DFT results

[PBEsol with the coupling to phonons] Rh₂ThGe₂ (space group #139): γ = 10.82 mJ/(mol K²)
[DFT (r2SCAN)] NiAs-type TiSb: phonon contribution to the resistivity at T = 300 K along the best-conducting axis = 17.76 uOhm cm, maximum-to-minimum directional resistivity ratio = 4.09, ρ_ph(77 K) from Ziman's formula with r2SCAN = 5.31 uOhm cm, temperature coefficient of the phonon-limited resistivity at 300 K in r2SCAN = 0.37 % per K, r2SCAN Drude scattering time τ at 300 K = 16.0 fs, unscreened plasma frequency ω_p from the r²SCAN functional = 2.92 eV
[DFT (r2SCAN)] HgTl₃Br₅ (space group #123): optical dielectric constant = 5.61
[r2SCAN+rVV10] LaLi₂AsI₂ (space group #139): average volume per atom = 28.8 Å³/atom
[r2SCAN+rVV10] Si₃B₄O₁₂ (space group #220): average volume per atom = 13.4 Å³/atom
[DFT (r2SCAN)] Cs2HfO3 (space group Cmcm): optical dielectric constant = 2.89
[the Bethe-Salpeter equation (on r2SCAN's bands)] CeLi₂I₆ (space group #162): total oscillator strength per unit volume of the lowest-energy bright exciton = 0.31 per nm³, singlet–triplet energy gap ΔE_ST = 20.0 meV, BSE-calculated electron–hole binding energy of the lowest-lying spin-singlet exciton = 0.762 eV, splitting between the lowest singlet and the lowest bright exciton = 225 meV
[DFT (r2SCAN)] TiGa₅Sm₃O₁₄ (space group #143), temperature: 300: lattice contribution to the thermal conductivity at 300 K, maximized over direction (Boltzmann equation, r2SCAN functional) = 2.28 W/mK, isotopically pure average lattice thermal conductivity at 300 K (r2SCAN, BTE) = 1.67 W/mK, four-phonon contribution to the total scattering rate of heat-carrying phonons at 300 K (BTE, r2SCAN) = 16 %, phonon mean free path at which the normalized cumulative κ_L reaches 0.5 (BTE with r2SCAN, T = 300 K) = 10.4 nm, r2SCAN phonon thermal conductivity in the a direction at 300 K from Boltzmann transport theory = 1.36 W/mK, κ_ph(300 K) parallel to b from the Peierls–Boltzmann equation at the r²SCAN level = 1.36 W/mK
[hybrid DFT (HSE06)] MoSi₂As₂ (space group #160), spin-unpolarized: computed band gap = 0.75 eV
[DFT (r2SCAN)] WTa₃S₈ (space group #194): E_form = -1.11 eV/atom
[DFT (r2SCAN)] Zn₄LiP₃ (space group #8): CBM effective mass = 0.25 m₀
[r2SCAN+rVV10] CsP₂ (space group #11), spin-unpolarized: density = 2.96 g/cc, cohesive energy E_c = 3.12 eV/atom, density of states at the Fermi energy = 0.203 per eV per atom
[r2SCAN, from the Fermi surface] Cu₃Ca₂NaSb₃ (space group #182): mean intraband plasma frequency = 3.34 eV
[r2SCAN+rVV10] CuRb₃Si₄ (space group #59): average volume per atom = 30.0 Å³/atom
[DFT (r2SCAN)] Mn3CuAu (space group I4mm): largest local moment = 3.97 Bohr magnetons, μ_0M = 0.00 T, spin polarization ratio at the Fermi energy (absolute value) = 0.0 %, energy of the lowest non-ferromagnetic order relative to the ferromagnetic state = -253 meV per magnetic atom
[DFT (r2SCAN)] AlHf₃C₂ MAX phase: unscreened plasma frequency ω_p from the r²SCAN functional = 3.69 eV, line resistivity at 8 nm linewidth and 300 K (square cross-section, r2SCAN) = 28.8 uOhm cm, ρ_ph(77 K) from Ziman's formula with r2SCAN = 2.81 uOhm cm, temperature coefficient of the phonon-limited resistivity at 300 K in r2SCAN = 0.392 % per K, r2SCAN Drude scattering time τ at 300 K = 17.7 fs, resistivity ratio of the least conductive to the most conductive direction at the r2SCAN level = 4.66